| Crystal | System | Method | Remark | Free-surface segregation energy from its most stable form, off the lattice sites beside an empty Co site, in bulk CoSi2 (negative if bound) (solute at its most stable site on either fracture surface) [eV] |
|---|---|---|---|---|
| C1 (CaF2-type) CoSi2 with Ti substituted on Co sites at the Σ11 (113)[1-10] symmetric tilt grain boundary | area per solute atom of 0.94 nm² | r2SCAN | not checked against measurements; the host has moments that may be an artifact; the fracture surfaces are metastable | -2.04 |